When Al₄Zn₃La₂Mg (space group P-4m2) is calculated with LDA, the D(E) averaged from about 0.2 eV below to about 0.2 eV above EF is 0.280 states/eV per atom.